According to DFT-r2SCAN, the trigonal MnNiSe2 (10-10) surface in P-3m1, #164 (9.4-Å-thick slab) has a surface energy of 0.53 J m-2.

At the MS0 level, the monoclinic Al6Cu2NiPt (010) surface in Cm, #8 (8.3-Å-thick slab) (remark: doubtful: it includes the strain energy of another functional's geometry) shows a surface energy of 1.50 J m-2.

At the PET-OMat-S (machine-learned potential) level, the tetragonal AlP (001) surface in P4_2/mnm, #136 (15.6-Å-thick slab) shows a surface energy of 0.82 J m-2.

According to DFT-HSE06, the cubic AtK2LaO6 (110) surface in Fm-3m, #225 (6.1-Å-thick slab) has a surface energy of 0.90 J m-2.

According to DFT-HSE06, the orthorhombic CuIn2La (100) surface in Cmcm, #63 (9.0-Å-thick slab) (remark: doubtful: it includes the strain energy of another functional's geometry) has a surface energy of 1.03 J m-2.

At the BEEF-vdW level, the (010) surface of NaSr3Sb2H in Immm (12.2 Å film) (remark: doubtful: it includes the strain energy of another functional's geometry) shows a surface energy of 0.68 J m-2.

At the HSE12s level, the tetragonal AgBaMg (100) surface in P4/nmm, #129 (11.7-Å-thick slab) (remark: doubtful: it includes the strain energy of another functional's geometry) shows a surface energy of 0.50 J m-2.

At the MACE-MPA-0 (machine-learned potential) level, the orthorhombic CuPd2Zr (100) surface in Pmmn, #59 (9.1-Å-thick slab) shows a surface energy of 1.44 J m-2.

At the MS-PBEl level, the tetragonal CrRuTa6 (100) surface in I4/mmm, #139 (11.2-Å-thick slab) (remark: doubtful: it includes the strain energy of another functional's geometry) shows a surface energy of 2.82 J m-2.

According to DFT (LDA), the (11-20) surface of PbMn2O6 in P-31m (7.4 Å film) (remark: not the ground state; doubtful: it includes the strain energy of another functional's geometry) has a surface energy of 0.77 J m-2.

According to PET-OMat-S (machine-learned potential), the orthorhombic Ge6MoNb2 (001) surface in C222, #21 (13.4-Å-thick slab) has a surface energy of 1.31 J m-2.

According to DFT-PBEsol, the (110) surface of Hf3Mn2Pd in P4/mmm (6.7 Å film) has a surface energy of 2.28 J m-2.

At the DFT-PBEsol level, the cubic AlAuLiSc (110) surface in F-43m, #216 (6.8-Å-thick slab) shows a surface energy of 1.44 J m-2.

According to BEEF-vdW, the hexagonal CrFe3Nb2 (10-10) surface in P6_3/mmc, #194 (12.5-Å-thick slab) (remark: doubtful: it includes the strain energy of another functional's geometry) has a surface energy of 2.90 J m-2.

According to DFT-PBEsol, the trigonal AuBiSn (11-20) surface in P3m1, #156 (10.5-Å-thick slab) has a surface energy of 0.60 J m-2.

According to BLYP, the orthorhombic CuLaZr (001) surface in Cmcm, #63 (4.9-Å-thick slab) (remark: doubtful: it includes the strain energy of another functional's geometry) has a surface energy of 0.92 J m-2.

At the TPSS level, the monoclinic Cl2K (010) surface in C2/m, #12 (8.6-Å-thick slab) (remark: doubtful: it includes the strain energy of another functional's geometry) shows a surface energy of 0.24 J m-2.

At the DFT-HSE06 level, the orthorhombic RhTa (001) surface in Pmma, #51 (9.6-Å-thick slab) (remark: doubtful: it includes the strain energy of another functional's geometry) shows a surface energy of 2.53 J m-2.

According to DFT-r2SCAN, the tetragonal Au5La4Y (101) surface in P4/mmm, #123 (14.4-Å-thick slab) has a surface energy of 1.05 J m-2.

According to DFT-HSE06, the monoclinic AgLa3O6 (110) surface in P2/m, #10 (12.7-Å-thick slab) has a surface energy of 0.66 J m-2.

At the DFT-HSE06 level, the tetragonal AgLa2Sr (110) surface in P4mm, #99 (10.6-Å-thick slab) (remark: doubtful: it includes the strain energy of another functional's geometry) shows a surface energy of 0.57 J m-2.

At the SevenNet-l3i5 (machine-learned potential) level, the (100) surface of La2Rh2Au in P4/mbm (7.4 Å film) shows a surface energy of 0.80 J m-2.

At the DFT-r2SCAN level, the trigonal CoCuRu (10-10) surface in P-3m1, #164 (8.9-Å-thick slab) (remark: doubtful: it includes the strain energy of another functional's geometry) shows a surface energy of 2.28 J m-2.

According to EAM (force field), the rhombohedral Cu3Pd3Pt (0001) surface in R-3, #148 (8.7-Å-thick slab) has a surface energy of 1.70 J m-2.